Task: estimate the r2SCAN result for Zr3MnC [P4/nmm].
Answer: net magnetic moment 0.00 μB per atom

Task: estimate the r2SCAN+rVV10 result for YPd3Bi3 [P3m1].
Answer: net magnetic moment 0.00 μB per atom

Q: What does r2SCAN+rVV10 give for Sb2SiS6 [Pnn2]?
A: The net magnetic moment is 0.00 μB per atom.

Task: estimate the r2SCAN+U+rVV10 result for CuSiO3 [P-62m] (remark: the magnetic order is undecided).
Answer: net magnetic moment 0.07 μB per atom

Q: What does r2SCAN give for CoZn [P21/m]?
A: The net magnetic moment is 0.00 μB per atom.

Q: What does r2SCAN give for In4WO5 [P4/nmm]?
A: The net magnetic moment is 0.00 μB per atom.

Q: What does r2SCAN+rVV10 give for ScNbSe4 [P3] (remark: the magnetic order is undecided)?
A: The net magnetic moment is 0.15 μB per atom.

Task: estimate the r2SCAN result for Sc5C2 [R-3m] (remark: the magnetic order is undecided).
Answer: net magnetic moment 0.00 μB per atom

Task: estimate the r2SCAN result for NbO [Pm-3m].
Answer: net magnetic moment 0.00 μB per atom

Task: estimate the r2SCAN+rVV10 result for GaAl2MoTe6 [C2].
Answer: net magnetic moment 0.00 μB per atom

Q: What does r2SCAN+rVV10 give for Sc4Se5 [I4/m]?
A: The net magnetic moment is 0.00 μB per atom.

Task: estimate the r2SCAN+U+rVV10 result for Ti2SnO4 [I41/a].
Answer: net magnetic moment 0.00 μB per atom

Q: What does r2SCAN+rVV10 give for SbB2CO6 [P21/c]?
A: The net magnetic moment is 0.00 μB per atom.

Task: estimate the r2SCAN result for NaRuO(PO4) [C2/c].
Answer: net magnetic moment 0.00 μB per atom

Q: What does r2SCAN+rVV10 give for ZnRh2SnO6 [C2/m]?
A: The net magnetic moment is 0.00 μB per atom.

Q: What does r2SCAN+rVV10 give for AgHg2InTe4 [I-42m]?
A: The net magnetic moment is 0.00 μB per atom.

Q: What does r2SCAN give for Al7O2F17 [C2]?
A: The net magnetic moment is 0.00 μB per atom.

Q: What does r2SCAN give for Y2IrO5 [P-1]?
A: The net magnetic moment is 0.00 μB per atom.

Task: estimate the r2SCAN result for AlRhZrO5 [Pbca].
Answer: net magnetic moment 0.00 μB per atom

Task: estimate the r2SCAN+U result for TiV2O4 [Fmm2].
Answer: net magnetic moment 0.00 μB per atom

Q: What does r2SCAN give for Ag3Cu4O8 [C2/m]?
A: The net magnetic moment is 0.00 μB per atom.

Task: estimate the r2SCAN+U result for MgFe2O4 [Fd-3m].
Answer: net magnetic moment 0.00 μB per atom
In experiments on MgFe2O4 (Fd-3m), the saturation moment per atom is 0.157 μB (spinel, 0 K).

Task: estimate the r2SCAN+U result for spinel Mn2TiO4 [Fd-3m].
Answer: net magnetic moment 0.00 μB per atom
Measurements on it find a saturation moment per atom of 0.0643 μB (spinel).

Q: What does r2SCAN give for W2Re10C7 [P63/mmc]?
A: The net magnetic moment is 0.00 μB per atom.